Simulation summary

Formula; Space group; Case; Theory; Remark; Result
amorphous In-Ga oxide (In:Ga = 1:1); -; "O atom (neighbours Ga at 1.87 Å (which has 4 O), In at 2.04 Å (4 O), In at 2.20 Å (4 O); 2.53 Å from the defect) at an O vacancy (charge 0; the missing O was bonded to 3 In; nearest metals In at 1.8 Å, In at 2.0 Å, In at 2.0 Å, Ga at 3.2 Å and In at 3.6 Å)"; r²SCAN with half a core hole; "such values missed their lab check; a learned potential made the glass"; "O K-edge absorption onset shift relative to the same atom without the defect -0.41 eV; centre-of-gravity shift of the O K-edge absorption spectrum with respect to the same atom in the defect-free cell -0.15 eV"
indium-doped wurtzite AlN (50% of cation sites); -; stress-free, one quasi-random Al24In24N48 cell, lowest unconstrained path found for polarization reversal in 48 formula units; DFT (r2SCAN); not checked against measurements; switching barrier Eb 90.6 meV per formula unit
P occupying an Al site at the coincidence-site-lattice Σ7 (321)[-111] symmetric tilt boundary in CsCl-type NiAl; -; substituting for Al 1.1 Å from the boundary plane, one solute atom per 0.92 nm²; DFT (r2SCAN); not checked against measurements; E_seg relative to a substitutional site in bulk NiAl (negative if bound) -0.32 eV
gas-phase dissociation BMeF → BF + CH3; -; -; ωB97M-V//ωB97X-D3(BJ); not checked against measurements; bond cleavage energy at 0 K 2.05 eV
α-GeSe; Pnma; As on Ge's site, with the pure elements as reservoirs; r²SCAN+rVV10 with HSE06 band edges; not checked against measurements; "E_form (EF at midgap) 0.84 eV; thermodynamically stable charge state at EF = E_VBM + Eg/2 1 e"
amorphous oxide of In and Ga in the atomic ratio 1:2; -; "O atom (bonded to 2 Ga; 3.71 Å from the defect) at interstitial H (charge -1; as a hydroxyl; nearest metals In at 2.6 Å, In at 2.7 Å, Ga at 2.9 Å, Ga at 3.0 Å and Ga at 3.2 Å)"; DFT (r2SCAN); "not checked against measurements; a learned potential made the glass; metals trap two of the electrons, and in HSE06 such forms are almost never as stable as charge +1; includes a lasting rearrangement of the glass; without the cell's charged background, about 0.2 eV higher per unit of positive charge; with the core hole its sign may differ"; "O 1s binding energy shift in the initial-state approximation, relative to the O mean in the pristine film -0.29 eV; ΔEB(O 1s, initial state) with respect to the same site in the defect-free cell 0.01 eV"
a-C:H with 36 at.% H (modeled as C96H54); -; one Kr atom, at one cell's bottleneck, in a ring of 21 C atoms, centred 1.72 Å from the nearest atom of the undisturbed glass, closest contact Kr to H 2.11 Å; r²SCAN+rVV10; "not checked against measurements; the glass is a bond-switching model"; "energy barrier for permeation from the gas phase to the highest saddle point on the most favourable path through the glass 2.85 eV; diffusion barrier (highest point on the lowest-barrier path through the glass, relative to the lowest-energy site) 2.31 eV; ΔZPE (permeation barrier) 0.02 eV"
elementary step CH2CHC(O)CHCC* + O* → CHCHC(O)CHCC* + OH* on Rh(211); -; -; RPBE//rev-vdW-DF2; not checked against measurements; ΔE_rxn (species adsorbed separately) -0.01 eV
Rh_5 adsorbed on O-for-N substituted TiN(111) (the next N layer fully replaced by O); -; lowest form found, unreacted with the surface; DFT (PBEsol); "the same calculation in r2SCAN+rVV10 missed its lab check; rests on an intact structure that is metastable against reacting with the surface; an idealized termination"; "cluster binding energy per atom vs. separated adatoms on the surface (positive = bound) 0.91 eV; E_detach (one atom to an isolated adatom) 2.21 eV; energy per atom above the bulk-metal reference 2.48 eV; mean adsorption energy per atom relative to free atoms (positive = exothermic) 4.19 eV; energy required to break up into separate 3- and 2-atom clusters on the surface 3.37 eV"
Si-I; -; Sn_Si–Zn_Si center, charge -1, spin 1/2, about C3v symmetry, nucleus: Zn with 3 Si at 2.33 to 2.34 Å and 1 Sn at 2.66 Å, part of the defect, 2.66 Å from the atom with the most spin; r²SCAN on HSE06 geometries; -; "eQV_zz/h (⁶⁷Zn) 42.0 MHz; N↑ − N↓ in the atom's Voronoi cell 0.143 electrons"
reaction Ru(acac)3(g) + 12 O2(g) → Ru(s) + 15 CO2(g) + 21/2 H2(g); -; acac: acetylacetonate; optB88-vdW//rev-vdW-DF2; this method missed its lab check, putting depositions too far uphill; "reaction energy (electronic) -45.58 eV; reaction free energy ΔG(T = 200 °C, pi = 1 bar for each gas) -54.50 eV; reaction free energy ΔG(T = 300 °C, pi = 1 bar for each gas) -55.98 eV; reaction free energy ΔG(T = 400 °C, pi = 1 bar for each gas) -57.50 eV"
gaseous AlH(AsH3); -; name: (arsine)hydridoaluminium; PBE0-D3(BJ)//ωB97X-D3(BJ); not checked against measurements; VDE of the anion after isomerisation 1.50 eV